DFT results

At the rev-vdW-DF2 level, ordered WS0.75Se1.25 (P3m1) (+2.25% uniaxial strain parallel to [0001]) (remark: doubtful) shows an electron band mass of 0.44 mₑ.